Computed values

With DFT (r2SCAN), we obtain for a chromium-on-indium substitution in amorphous In0.1429Ga0.1429Zn0.1429O0.5714 (site-averaged value, E_F = E_v, elemental references A2-type (bcc) Cr and tetragonal-phase In) (remark: the same calculation in HSE06 failed its lab check; a learned potential made the glass) a ΔE_f (charge state +3) of -2.36 eV, a ΔE_f (charge state +2) of -2.56 eV, a ΔE_f (charge state +1) of -2.22 eV and a ΔE_f (charge state 0) of -0.95 eV.